Crystal	Symmetry	Functional	net magnetization [μB per atom]
tetragonal KMgH2F	P4/mmm, tetragonal	r²SCAN+rVV10	0.00
trigonal Ca3Ni5In	P-3m1, trigonal	PBE	0.00
LaCI	C2/m	vdW-DF-cx	0.00
orthorhombic CsAuSn2	Cmcm, orthorhombic	r2SCAN	0.00